MAX-phase niobium gallium carbide, Sc atom occupying a Nb lattice site (ScNb), site fraction 1/16 by DFT-PBEsol -> cell length a 3.119 Å, cell length c 13.54 Å, mean distance between the dopant and its 3 nearest neighbours 2.229 Å, volume change per atom 0.543 %
Mg3RhAl3Si2 (P-62m) by DFT-r2SCAN (remark: doubtful) -> near-Fermi-level density of states (DOS, window half-width ≈ 0.2 eV) 0.363 states/eV per atom